| formula | system | method | remark | Gibbs energy barrier at 25 °C (largest rise from the reactants or any minimum reached first) [kJ/mol] | log10 of the Eyring rate per bond in s⁻¹ (25 °C, 1 mol/L of etchant) |
|---|---|---|---|---|---|
| the aqueous cleavage of the Si-O bond of Si(OSiH3)2(CH3)-OSiH3 (a cluster model of a low-k organosilicate) by NH2OH (by its O) | 3 further explicit waters, etchant at 1 mol/L, associative path | PBE0-D3(BJ)/SMD//B3LYP-D4 | this method missed its lab check | 94.0 | -3.7 |
| aqueous cleavage of the Si-H bond of Si(OSiH3)3-H (a cluster model of silicon's native oxide) by water (helped by ethylenediamine) | 3 extra explicit H2O, [etchant] = 1 M, associative pathway | ωB97M-V/C-PCM//B3LYP-D4 | this method missed its lab check | 66.0 | 1.2 |